PBE0-D3(BJ)//ωB97X-D3(BJ) predicts that the prereaction complex for gas-phase formation of Rh(SiH2Cl)Cl2(PF3)2 from RhCl(PF3)2 and SiH2Cl2 by oxidative addition (OA) (spin-zero state) (remark: not checked against measurements) has an enthalpy relative to the separated reactants at 298 K of -72.8 kJ mol⁻¹.

r2SCAN ΔSCF on r2SCAN+rVV10 geometries predicts that an O atom (bonded to P, and to Hf of the surface) of intact adsorbed BuPO3H2 on hydroxylated monoclinic HfO2(-111) surface (2.3 terminal OH/nm², 2.3 bridging OH/nm²) (areal coverage of 0.76 per square nanometer) (remark: its lab check passed, but had no case like this; at best metastable, as a reacted form is lower) has an O 1s binding energy (referenced to the vacuum level of the adsorbate-free surface, calibrated to one measured line) of 536.43 eV, an O 1s relative binding energy (substrate line set to zero) of 1.23 eV, an O 1s BE shift from the substrate line (initial-state part only) of 0.16 eV and a final-state contribution to the O 1s core-level shift relative to the substrate peak of 1.07 eV.

HSE06 on r2SCAN geometries predicts that a Ga atom (bonded to 4 O; to 5 O without the defect; 2.08 Å from the defect) at an O vacancy (charge +2; the missing O was bonded to 2 In, 1 Ga and 1 Zn; nearest metals Ga at 2.1 Å, Zn at 2.4 Å, In at 2.4 Å, In at 2.6 Å and Ga at 3.2 Å) in amorphous In-Ga-Zn-O (In:Ga:Zn = 2:1:2) (remark: such values missed their lab check; a learned potential made the glass; the sign means little, as η is near 1) has a gallium-71 quadrupolar coupling C_Q of -22.4 MHz.

ωB97M-V//ωB97X-D3(BJ) gives the reaction SiFI(g) + e⁻ → SiF⁻(g) + I(g) (remark: not checked against measurements) a thermochemical reaction threshold ΔE(0 K) of 2.33 eV.

DFT (r2SCAN) predicts that an O atom (bonded to 2 In and 2 Zn; to 3 In and 1 Zn without the defect; 2.51 Å from the defect) at interstitial H (charge -1; as H on metal; nearest metals Zn at 1.9 Å, In at 1.9 Å, In at 2.1 Å, In at 3.2 Å and In at 3.3 Å) in amorphous In-Ga-Zn-O (In:Ga:Zn = 2:2:1) (remark: such values missed their lab check; a learned potential made the glass; usually not the lowest form at this charge) has a ¹⁷O quadrupolar coupling constant C_Q of 3.50 MHz and an EFG asymmetry parameter η of 0.56.

a mean-field microkinetic model on rev-vdW-DF2 (worse than guessing on published processes) predicts that the Mo((CH3)3CN)2(N(CH3)2)2/purge/H2/purge sequence for thermal ALD of Mo on Mo(321) (doses: 10 Pa for 2 s then 100 Pa for 10 s, with 5 s purges) (remark: this model missed its lab check; every site acts as a step edge in the model; the model has no sink for the precursor's carbon, so any that stays limits growth; saturation is unsure, as dense layers rebuild the surface; no growth of Mo, with solid MoC favoured; that may be false, as this functional puts deposition too far uphill) has a net growth per cycle of molybdenum at a deposition temperature of 100 °C of 0.00 atoms/nm², a net growth per cycle of molybdenum at a deposition temperature of 200 °C of 0.00 atoms/nm², a net growth per cycle of molybdenum at a deposition temperature of 300 °C of 0.00 atoms/nm² and a net growth per cycle of molybdenum at a deposition temperature of 400 °C of 0.00 atoms/nm².

PBE0-D3(BJ)//ωB97X-D3(BJ) predicts that gaseous Ir(CO)(N2)⁺ (triplet, cation of: carbonyl(dinitrogen)iridium) (remark: the singlet is spin-contaminated, so the true gap is probably about twice this) has an electronic energy difference (singlet minus triplet) of 0.23 eV.

DFT (PBEsol) gives H on an interstitial site at the 90° (edge) 1/2⟨111⟩ dislocation in W in Im-3m (Burgers vector b = 1/2⟨111⟩, ξ = ⟨112⟩, glide on (110), linear defect density of 1 per 7.7 Å) a nearest-neighbor distance of H at the dislocation core of 1.92 Å, a Löwdin charge on H at the dislocation core of -0.14 e, a distance r from the core center, most stable site of 2.1 Å and an excess Voronoi volume of the lowest-energy site, evaluated in the undecorated dislocation core of 9.6 %.

hybrid DFT (HSE06) gives interstitial Ru in wurtzite GaN in P63mc (net spin 1 μB at charge +1 and 0 μB at charge 0, in a metastable form at charge +1) (remark: one charge is never the lowest (negative U); the spin is unsure; such values missed their lab check) a Franck–Condon shift d_FC in charge state +1, from the geometry of charge state 0 of 0.51 eV, a Huang–Rhys factor for lattice relaxation after the charge-state change 0 → +1, evaluated in charge state +1 of 10, an accepting-mode phonon energy ħΩ for charge state +1, along the +1/0 configuration coordinate of 43 meV, a Franck–Condon shift d_FC in charge state 0, from the geometry of charge state +1 of 0.52 eV, a Huang–Rhys factor for lattice relaxation after the charge-state change +1 → 0, evaluated in charge state 0 of 10 and an accepting-mode phonon energy ħΩ for charge state 0, along the +1/0 configuration coordinate of 45 meV.

transition-state theory on rev-vdW-DF2//r2SCAN+rVV10 predicts that the reaction Ru(dmpd)* + H2 → RuH* + Hdmpd on amorphous SiO2 with 4.1 OH per nm², carrying the product of O-H* + Ru(dmpd)2 → O-Ru(dmpd)* + Hdmpd (1.45 nm² cell, gas at 10 Pa) (remark: not checked against measurements; one patch of a glass that a learned potential made; the precursor's own reaction is doubtful; the slab has a lower form) has an E_A (Arrhenius) for volatile product desorption at 250 °C of 3.00 eV and a 250 °C desorption rate constant of the gaseous product, as log10(k/s⁻¹) of -8.2.

ωB97M-V//r2SCAN+rVV10 predicts that the etch step Cl2(g) → Cl (on 1 O) + Cl (on 1 Ti) (Cl2 breaking its Cl-Cl bond) on bare anatase TiO2 (101) slab (lateral cell area of 1.16 nm²) (remark: not checked against measurements) has a reaction barrier with respect to the adsorbed reactant of 1.08 eV, a relative energy of the transition state, with the separated reactants as zero of 0.65 eV, an E_b,rev of 0.68 eV and a highest overall barrier between any state and a later state on the energy profile of 1.08 eV.

r2SCAN+rVV10 predicts that a ferroelectric Pca2_1 Hf0.5Zr0.5O2(001) film sandwiched between Ti-terminated TiN(111) electrodes under short-circuit conditions (8 cation planes thick, ordered alloy, rock-salt TiN strained to fit the film, abrupt single-domain model, polarization counted from cubic fluorite, polarized from bottom to top, with one O vacancy between cation planes 6 and 7 from the bottom, on a site that is fourfold in the bulk, one per 79 Å², neutral cell) (remark: not checked against measurements; the film became distorted at an interface) has a distance from the removed atom's site to the nearest zirconium after ionic relaxation of 1.99 Å, a distance from the removed atom's site to the nearest oxygen after ionic relaxation of 2.44 Å and a distance from the removed atom's site to the nearest hafnium after ionic relaxation of 2.06 Å.

harmonic transition-state theory on r2SCAN+rVV10//rev-vdW-DF2 predicts that the reaction Mo((CH3)3CNH)(NH2)* + H* → Mo(NH2)* + (CH3)3CNH2* on Mo/N-terminated β-Mo2N(001) (remark: the same calculation in rev-vdW-DF2 missed its lab check on barriers; only an estimate, as no saddle converged) has a log₁₀(k_−1/s⁻¹), reverse step, per site with θ = 1 for each reacting adsorbate, T = 300 °C of 6.8.

HSE06-D3(BJ)//r2SCAN+rVV10 predicts that the reaction PH3(g) → PH2* + H* (dissociative adsorption) at the two atoms of one dimer (bare Si and bare Si) on clean Si(001)-2×1, with one Sn atom in the nearest like top site that isn't bonded to the site (2.36 nm² cell) (remark: not checked against measurements) has a product energy referenced to the separated reactants of -2.38 eV.

ωB97X-D3(BJ) gives gaseous BMe2(SiCl3) (name: dimethyl(trichlorosilyl)borane) a net Hirshfeld charge on the B atom of 0.11 e, a Hirshfeld charge q(CH3) of each methyl ligand of -0.02 e and a Hirshfeld charge on the trichlorosilyl ligand of -0.06 e.

LAK ΔSCF on r2SCAN geometries gives a Mo atom (bonded to 2 O at 2.06 to 2.23 Å and 7 Mo at 2.60 to 3.25 Å; 2.9 Å from the defect's centre; in the electrode's outer plane) at a Mo vacancy (0.3 Å outside the electrode's outer plane) in a stack of Mo(110)/a-Al2O3/Mo(110) stack with 6.2 extra O atoms per nm² (remark: atoms' shifts narrowly missed their lab check; one small model of the interface; the stack has a lower, rebuilt form) an E_B(Mo 3d, with defect) − E_B(Mo 3d, same atom without defect) of -0.13 eV.

r2SCAN-D4//ωB97X-D3(BJ) gives the gas-phase dissociation GaMe2(NSi2H6) → GaMe(NSi2H6) + CH3 (remark: not checked against measurements) a BDE at 0 K of 2.99 eV.

HSE06 on r2SCAN+rVV10 geometries gives the polar Pca2₁ phase of Hf0.5Zr0.5O2 with 3.12 cat.% Pb and compensating vacancies on 1.56% of O sites (fully relaxed, one Zr16Hf15PbO63 SQS, uniform switching through the tetragonal P4_2/nmc structure) a calculated energy band gap (at the transition state) of 4.13 eV.

HSE06 ΔSCF on r2SCAN geometries gives an In atom (with a share of the trapped electrons; neighbours O at 2.13, 2.15, 2.24, 2.31 and 2.52 Å; nearest metal In at 2.87 Å; 5.05 Å from the defect) at interstitial H (charge -1; as a hydroxyl; nearest metals Ga at 2.4 Å, Ga at 2.4 Å, Zn at 2.6 Å, Zn at 3.1 Å and Zn at 3.1 Å) in InGaZnO4 with an amorphous structure (remark: not checked against measurements; a learned potential made the glass; metals trap two of the electrons, and in HSE06 such forms are almost never as stable as charge +1; includes a lasting rearrangement of the glass; without the cell's charged background, about 0.2 eV higher per unit of positive charge) an In 3d BE shift vs. mean In BE of the defect-free film of -0.22 eV.

scalar-relativistic r2SCAN gives a free pair of neutral potassium and selenium atoms (state: lowest found, energy reference: free atoms) (remark: not checked against measurements) a V(r = 1.8 Å) of 4.361 eV, a V(r = 2 Å) of 0.875 eV, a V(r = 2.2 Å) of -0.969 eV and a V(r = 2.4 Å) of -1.880 eV.

transition-state theory on rev-vdW-DF2//r2SCAN+rVV10 gives the reaction In (adatom) + Al (top layer) → In (top layer) + Al (adatom) (an adatom's exchange into the top layer) on clean AlN(10-10) (1.23 nm² cell) (remark: not checked against measurements) a log10[k(1100 °C)/s⁻¹] of 2.7, a log10[k(1350 °C)/s⁻¹] of 4.2 and a log10[k(1600 °C)/s⁻¹] of 5.4.

r2SCAN+rVV10 predicts that the reaction Si-CH3 + HCl → Si-Cl + CH4 of one molecule with one Si-CH3 bond in hydrogenated amorphous SiC with 42 atomic percent hydrogen (simulated as Si40C44H60) (at one typical 1.89 Å bond of the attacked SiC4 unit, leaving-group C attached to 3 H and 1 Si, its other bonds at 111°, 111° and 112° to this one) (remark: the glass is a bond-switching model) has a zero-point correction ΔE_ZPE for the intact molecule adjacent to the bond before reaction (vs. isolated molecule and pristine glass) of 0.07 eV, a zero-point correction to E_TS, with the free gas and the empty glass as reference of 0.04 eV and a vibrational zero-point term in the reaction energy (starting from the free molecule and the gas-free glass, ending with the by-product as free gas) of 0.08 eV.

RPBE//rev-vdW-DF2 predicts that the reaction Nb(CH3)3Cl2* → Nb(CH3)3Cl* + Cl* on Si-terminated NbSi2(10-12) (remark: the barrier may be too low, as DFT didn't follow the whole path; the reactant is unbound in this method, so this means little) has an E_TS − E_IS, with the adsorbed reactant as initial state of 0.19 eV.

a collision-limit estimate on PBE0-D3(BJ) with Lindemann falloff gives the gas-phase reaction Al(iPr-amd)(CH3)2 → Al(CH3CH(CH3)NC(CH3)NCHCH3)(CH3)2 + CH3 (iPr-amd: N,N'-diisopropylacetamidinate) (remark: not checked against measurements) a log10 of the upper limit to the rate constant in s⁻¹ at 300 °C in 100 Pa of N2 of -8.3.